{"formula": "Ca3Mn2O7", "sg": "Cmcm", "case": "-2.4% biaxial strain in the (001) plane", "xc": "PBEsol", "remark": "doubtful: the gap is so narrow that the bands may be inverted", "electron effective mass [m₀]": 0.83}
{"formula": "tetragonal ordered Sn₀.₅Ge₀.₅C₃", "sg": "P4̄2m, tetragonal", "xc": "PBE", "electron effective mass [m₀]": 0.53}